Relaxed structures from a DFT study of these cases:
- (cyclopentadienyl)tris(dimethylamido)zirconium adsorbed on a full inhibitor layer of (dimethylamino)trimethylsilane (bound by SiMe3(NMe2) + H* → SiC3H9* + C2H7N; 2.5 per nm²) on amorphous HfO2 with 6.7 OH per nm²
- the reaction O-H* + ZrCp(NMe2)3 → O-Zr(C5H5)(NMe2)2* + HNMe2 (ZrCp(NMe2)3 = (cyclopentadienyl)tris(dimethylamido)zirconium) at a full inhibitor layer of (dimethylamino)trimethylsilane (bound by SiMe3(NMe2) + H* → SiC3H9* + C2H7N; 2.5 per nm²) on amorphous HfO2 with 6.7 OH per nm²
- the reaction O-[C3H9Si]* + ZrCp(NMe2)3 → O-Zr(C5H5)(NMe2)2* + [C3H9Si]NMe2 (ZrCp(NMe2)3 = (cyclopentadienyl)tris(dimethylamido)zirconium) at a full inhibitor layer of (dimethylamino)trimethylsilane (bound by SiMe3(NMe2) + H* → SiC3H9* + C2H7N; 2.5 per nm²) on amorphous HfO2 with 6.7 OH per nm²
- (cyclopentadienyl)tris(dimethylamido)zirconium adsorbed on a full inhibitor layer of (dimethylamino)trimethylsilane (bound by SiMe3(NMe2) + H* → SiC3H9* + C2H7N; 2.5 per nm²), less one molecule per cell, on amorphous HfO2 with 6.7 OH per nm²
- the reaction O-H* + ZrCp(NMe2)3 → O-Zr(C5H5)(NMe2)2* + HNMe2 (ZrCp(NMe2)3 = (cyclopentadienyl)tris(dimethylamido)zirconium) at a full inhibitor layer of (dimethylamino)trimethylsilane (bound by SiMe3(NMe2) + H* → SiC3H9* + C2H7N; 2.5 per nm²), less one molecule per cell, on amorphous HfO2 with 6.7 OH per nm²
- the reaction O-[C3H9Si]* + ZrCp(NMe2)3 → O-Zr(C5H5)(NMe2)2* + [C3H9Si]NMe2 (ZrCp(NMe2)3 = (cyclopentadienyl)tris(dimethylamido)zirconium) at a full inhibitor layer of (dimethylamino)trimethylsilane (bound by SiMe3(NMe2) + H* → SiC3H9* + C2H7N; 2.5 per nm²), less one molecule per cell, on amorphous HfO2 with 6.7 OH per nm²

They can include metastable forms and reference structures, such as a clean host or a free molecule. Learned potentials proposed many of the starting structures, and made any amorphous part.

A slab (C6H30Hf28O63Si2), relaxed in r2SCAN+rVV10 with the first 49 atoms held:
129
Lattice="11.0452 0 0 -0.3012 10.8186 0 0 0 30" pbc="T T F"
H 3.936 6.808 6
O 4.147 7.473 6.655
H 0.503 1.544 7.021
H 2.618 3.776 7.005
O 1.034 0.885 7.479
O 1.971 3.436 7.627
H 6.892 8.544 7.691
O 1.544 9.102 7.87
O 9.528 8.735 8.066
Hf 3.057 7.979 8.209
H 4.377 10.627 8.22
O 2.018 6.307 8.3
O 4.565 9.685 8.312
O 6.901 8.257 8.61
Hf -0.088 9.996 8.559
O 10.165 4.413 8.75
Hf 2.333 1.742 8.914
O 4.261 1.958 8.916
Hf 1.026 4.792 8.981
H 6.879 6.044 8.958
O 9.872 0.572 9.287
O 6.962 5.309 9.578
O 7.571 2.533 9.751
Hf 8.725 8.243 9.782
O 1.72 0.124 9.932
Hf 5.617 9.168 10.042
O 1.548 3.061 10.13
Hf 8.717 4.309 10.109
O 3.958 7.954 10.117
Hf 5.618 2.347 10.356
O 9.403 6.454 10.389
O 10.53 9.066 10.431
O 5.564 0.263 10.567
Hf 8.797 1.012 10.78
O 7.66 9.826 10.836
O 0.983 5.385 10.872
O 5.046 4.194 10.951
O 6.887 7.56 10.973
O 9.74 2.813 11.216
Hf 6.206 5.764 11.69
O 1.466 8.172 11.661
Hf 0.733 10.249 11.7
Hf -0.152 6.857 11.828
Hf 0.517 3.438 11.92
O 7.726 4.499 11.956
O 4.279 2.079 12.061
O 6.846 1.814 12.203
Hf 3.387 7.977 12.179
O 5.192 9.052 12.168
O 9.967 0.177 12.261
O 0.996 1.492 12.349
O 4.181 6.121 12.351
Hf 5.162 0.299 12.631
O 10.289 5.043 12.597
O 2.787 10.187 12.551
Hf 7.386 8.702 12.741
Hf 4.046 3.955 12.824
O 9.407 8.104 12.79
O 2.077 3.993 13.153
O 6.752 6.895 13.472
O 6.706 10.469 13.477
Hf 7.489 3.15 13.592
O 5.809 4.311 13.621
O 0.446 9.913 13.731
O 0.378 6.884 13.919
Hf 10.788 1.071 13.994
O -0.056 3.163 14.212
O 3.001 8.109 14.239
O 8.863 1.747 14.276
O 4.472 0.056 14.531
Hf 10.231 5.161 14.582
Hf 10.147 8.612 14.749
O 8.289 4.708 14.826
O 7.943 8.775 14.837
Hf 2.25 10.082 14.754
O 3.878 2.794 14.889
O 6.544 1.894 15.037
H 5.788 4.892 14.977
Hf 7.9 0.152 15.139
O 1.561 1.234 15.08
Hf 1.876 3.342 15.116
O 3.219 5.224 15.129
Hf 7.434 6.71 15.373
Hf 1.907 6.819 15.369
O 9.62 10.534 15.397
O 9.468 6.851 15.625
O 0.758 5.048 15.813
O 5.876 5.345 15.897
O 0.989 8.636 15.866
Hf 4.864 1.419 15.961
O 3.095 10.763 16.694
O 6.212 10.811 16.696
Hf 4.181 4.84 16.907
O 6.668 7.695 16.951
H 6.08 9.901 17.012
H 10.472 2.855 17.227
O 2.518 3.486 17.18
O 2.946 6.611 17.187
H 2.768 0.045 17.414
H 0.271 1.314 17.43
O 5.097 2.926 17.457
H 6.109 7.178 17.543
C 0.028 2.259 17.923
H 5.932 3.044 17.919
H 2.983 7.153 17.978
Si 1.543 3.192 18.497
H 0.482 5.418 18.566
O 4.899 5.51 18.638
H 10.433 2.033 18.781
H 4.348 8.495 19.226
H 2.782 1.187 19.329
C 1.036 4.805 19.28
H 7.267 7.381 19.523
H 1.905 5.378 19.613
C 2.524 2.176 19.717
H 3.462 2.681 19.959
Si 5.107 6.272 20.069
H 3.018 7.661 20.06
C 4.096 7.854 20.078
H 0.401 4.629 20.152
H 7.529 5.795 20.246
C 6.911 6.695 20.294
H 1.969 2.03 20.647
H 4.291 8.437 20.982
H 7.084 7.163 21.267
H 3.492 4.901 21.383
H 5.123 4.236 21.481
C 4.548 5.166 21.467
H 4.691 5.655 22.433

A slab (C17H53Hf28N3O63Si2Zr), relaxed in r2SCAN+rVV10 with the first 49 atoms held:
167
Lattice="11.0452 0 0 -0.3012 10.8186 0 0 0 32.5" pbc="T T F"
H 3.936 6.808 6
O 4.147 7.473 6.655
H 0.503 1.544 7.021
H 2.618 3.776 7.005
O 1.034 0.885 7.479
O 1.971 3.436 7.627
H 6.892 8.544 7.691
O 1.544 9.102 7.869
O 9.528 8.735 8.066
Hf 3.057 7.979 8.209
H 4.377 10.627 8.22
O 2.018 6.307 8.3
O 4.565 9.685 8.312
O 6.901 8.257 8.61
Hf -0.088 9.996 8.559
O 10.165 4.413 8.75
Hf 2.333 1.742 8.914
O 4.261 1.958 8.916
Hf 1.026 4.792 8.981
H 6.879 6.044 8.958
O 9.872 0.572 9.287
O 6.962 5.309 9.578
O 7.571 2.533 9.751
Hf 8.725 8.243 9.782
O 1.72 0.124 9.932
Hf 5.617 9.168 10.042
O 1.548 3.061 10.13
Hf 8.717 4.309 10.109
O 3.958 7.954 10.117
Hf 5.618 2.347 10.356
O 9.403 6.454 10.389
O 10.53 9.066 10.431
O 5.564 0.263 10.567
Hf 8.797 1.012 10.78
O 7.66 9.826 10.836
O 0.983 5.385 10.872
O 5.046 4.194 10.951
O 6.887 7.56 10.973
O 9.74 2.813 11.216
Hf 6.206 5.764 11.69
O 1.466 8.172 11.661
Hf 0.733 10.249 11.7
Hf -0.152 6.857 11.828
Hf 0.517 3.438 11.92
O 7.726 4.499 11.956
O 4.279 2.079 12.061
O 6.846 1.814 12.203
Hf 3.387 7.977 12.179
O 5.192 9.052 12.168
O 9.965 0.176 12.263
O 0.995 1.492 12.348
O 4.181 6.123 12.35
Hf 5.165 0.301 12.635
O 10.292 5.046 12.603
O 2.785 10.186 12.553
Hf 7.39 8.706 12.736
Hf 4.045 3.953 12.825
O 9.41 8.1 12.793
O 2.075 4 13.148
O 6.749 6.901 13.466
O 6.713 10.472 13.47
Hf 7.492 3.153 13.59
O 5.812 4.317 13.615
O 0.446 9.912 13.731
O 0.378 6.886 13.934
Hf 10.79 1.071 13.995
O -0.057 3.166 14.216
O 2.997 8.102 14.245
O 8.868 1.752 14.283
O 4.479 0.046 14.532
Hf 10.231 5.167 14.589
Hf 2.259 10.085 14.747
O 8.286 4.72 14.818
Hf 10.15 8.612 14.753
O 7.945 8.78 14.833
O 3.879 2.795 14.86
O 6.548 1.892 15.02
H 5.787 4.903 14.961
Hf 7.899 0.154 15.135
O 1.562 1.236 15.071
Hf 1.873 3.344 15.112
O 3.212 5.216 15.139
Hf 7.423 6.724 15.362
Hf 1.909 6.816 15.395
O 9.621 10.534 15.4
O 9.459 6.857 15.645
O 0.752 5.047 15.826
O 5.87 5.361 15.881
O 0.992 8.643 15.872
Hf 4.87 1.442 15.96
O 3.081 10.794 16.69
O 6.211 10.809 16.692
Hf 4.195 4.808 16.904
O 6.627 7.717 16.925
H 6.07 9.89 16.982
O 2.509 3.449 17.167
O 2.941 6.567 17.224
H 10.737 2.249 17.297
H 8.124 2.737 17.305
H 2.718 0.157 17.36
O 5.095 2.927 17.415
H 7.881 4.461 17.493
H 6.029 7.226 17.503
H 0.656 0.813 17.565
C 0.347 1.755 18.024
C 8.119 3.551 18.048
H 3.022 7.102 18.017
H 5.857 3.024 18.092
H 0.5 8.688 18.323
Si 1.743 2.894 18.53
H 9.136 3.643 18.454
O 4.973 5.521 18.628
H 8.601 6.628 18.557
H 3.341 9.371 18.728
H 0.242 4.82 18.827
H 0.727 7.023 18.826
H 10.768 1.52 18.892
H 7.412 1.217 18.998
N 7.128 3.306 19.086
H 3.396 1.119 19.18
C 0.494 8.023 19.193
C 1.011 4.342 19.441
H 6.628 8.151 19.501
C 2.987 2.032 19.62
C 8.198 6.582 19.558
H 10.521 8.004 19.589
C 7.373 2.027 19.739
H 1.76 5.1 19.68
H 3.957 8.021 19.695
C 3.392 8.96 19.741
H 3.832 2.692 19.832
Zr 6.226 4.997 20.019
C 7.157 7.395 20.061
H 8.329 2.017 20.288
H 3.983 9.66 20.339
H 0.98 0.113 20.413
H 6.57 1.797 20.441
H 0.558 4.021 20.383
H 9.399 4.975 20.526
Si 1.688 8.651 20.472
H 2.528 1.762 20.572
C 8.62 5.719 20.601
C 0.944 10.216 21.193
H 3.317 5.166 21.265
H 0.083 6.494 21.429
C 6.935 7.035 21.413
N 5.148 4.168 21.557
C 7.849 6.01 21.749
N 1.914 7.47 21.735
H 0.023 9.958 21.724
H 1.61 10.716 21.899
H 3.174 3.563 22.017
C 3.792 4.471 21.96
H 6.195 7.465 22.073
C 0.762 6.749 22.242
H 6.889 3.238 22.297
H 3.694 8.359 22.408
C 5.847 3.417 22.577
H 5.383 2.432 22.734
H 7.924 5.519 22.708
H 1.08 5.813 22.721
C 2.814 7.852 22.809
H 3.776 4.935 22.956
H 0.192 7.323 22.992
H 3.159 6.968 23.355
H 5.844 3.942 23.545
H 2.34 8.524 23.544

A slab (C12H38Hf28N2O63SiZr), relaxed in r2SCAN+rVV10 with the first 49 atoms held:
145
Lattice="11.0452 0 0 -0.3012 10.8186 0 0 0 32.5" pbc="T T F"
H 3.936 6.808 6
O 4.147 7.473 6.655
H 0.503 1.544 7.021
H 2.618 3.776 7.005
O 1.034 0.885 7.479
O 1.971 3.436 7.627
H 6.892 8.544 7.691
O 1.544 9.102 7.869
O 9.528 8.735 8.066
Hf 3.057 7.979 8.209
H 4.377 10.627 8.22
O 2.018 6.307 8.3
O 4.565 9.685 8.312
O 6.901 8.257 8.61
Hf -0.088 9.996 8.559
O 10.165 4.413 8.75
Hf 2.333 1.742 8.914
O 4.261 1.958 8.916
Hf 1.026 4.792 8.981
H 6.879 6.044 8.958
O 9.872 0.572 9.287
O 6.962 5.309 9.578
O 7.571 2.533 9.751
Hf 8.725 8.243 9.782
O 1.72 0.124 9.932
Hf 5.617 9.168 10.042
O 1.548 3.061 10.13
Hf 8.717 4.309 10.109
O 3.958 7.954 10.117
Hf 5.618 2.347 10.356
O 9.403 6.454 10.389
O 10.53 9.066 10.431
O 5.564 0.263 10.567
Hf 8.797 1.012 10.78
O 7.66 9.826 10.836
O 0.983 5.385 10.872
O 5.046 4.194 10.951
O 6.887 7.56 10.973
O 9.74 2.813 11.216
Hf 6.206 5.764 11.69
O 1.466 8.172 11.661
Hf 0.733 10.249 11.7
Hf -0.152 6.857 11.828
Hf 0.517 3.438 11.92
O 7.726 4.499 11.956
O 4.279 2.079 12.061
O 6.846 1.814 12.203
Hf 3.387 7.977 12.179
O 5.192 9.052 12.168
O 9.964 0.172 12.262
O 0.993 1.488 12.341
O 4.181 6.121 12.352
Hf 5.158 0.299 12.634
O 10.29 5.045 12.598
O 2.79 10.183 12.553
Hf 7.388 8.708 12.738
Hf 4.047 3.959 12.817
O 9.407 8.099 12.792
O 2.082 3.982 13.146
O 6.745 6.901 13.464
O 6.704 10.472 13.478
Hf 7.491 3.149 13.592
O 5.812 4.312 13.607
O 0.449 9.909 13.731
O 0.375 6.884 13.931
Hf 10.792 1.068 13.988
O -0.056 3.163 14.201
O 2.997 8.105 14.248
O 8.869 1.749 14.274
O 4.468 0.086 14.532
Hf 10.226 5.166 14.583
O 8.282 4.714 14.818
Hf 10.15 8.61 14.753
O 7.943 8.778 14.833
Hf 2.26 10.089 14.756
O 3.897 2.822 14.928
H 5.771 4.9 14.948
Hf 7.903 0.156 15.138
O 1.575 1.233 15.057
O 6.56 1.902 15.052
Hf 1.873 3.343 15.111
O 3.2 5.219 15.127
Hf 7.416 6.716 15.357
Hf 1.901 6.817 15.392
O 9.623 10.533 15.395
O 9.453 6.853 15.639
O 0.746 5.041 15.817
O 5.853 5.353 15.868
O 0.984 8.638 15.877
Hf 4.883 1.435 15.992
O 3.115 10.758 16.691
O 6.222 10.797 16.697
Hf 4.18 4.785 16.894
O 6.614 7.703 16.919
H 10.462 2.775 16.975
H 6.079 9.875 16.976
H 0.192 1.199 17.2
O 2.483 3.429 17.178
O 2.896 6.527 17.229
H 8.047 3.022 17.322
H 2.832 0.01 17.451
O 5.08 2.903 17.5
H 7.616 4.705 17.513
H 5.995 7.212 17.475
C -0.048 2.146 17.691
H 2.998 7.034 18.036
C 8.018 3.843 18.055
H 5.825 3.037 18.165
Si 1.487 2.932 18.406
H 9.051 4.071 18.353
H 10.297 1.926 18.502
O 4.967 5.571 18.562
H 8.456 7.007 18.597
H 0.493 5.138 18.842
H 1.872 0.612 19.2
H 3.39 1.528 19.246
N 7.166 3.524 19.191
H 7.696 1.48 19.268
C 2.315 1.587 19.428
C 1.069 4.426 19.439
C 8.098 6.909 19.612
H 6.434 8.382 19.651
H 1.972 4.94 19.781
C 7.659 2.369 19.916
Zr 6.247 5.243 20.017
H 4.412 3.359 20.093
C 7.024 7.643 20.172
H 8.676 2.531 20.308
H 0.485 4.154 20.323
H 2.17 1.747 20.499
H 9.427 5.354 20.49
C 8.606 6.045 20.611
H 7.007 2.145 20.763
C 4.347 3.479 21.181
H 3.302 3.723 21.418
C 6.865 7.225 21.514
H 4.57 2.495 21.621
N 5.263 4.502 21.652
C 7.848 6.241 21.785
H 6.121 7.589 22.207
H 7.98 5.711 22.716
C 5.15 4.68 23.078
H 4.119 4.932 23.367
H 5.803 5.478 23.426
H 5.418 3.76 23.618
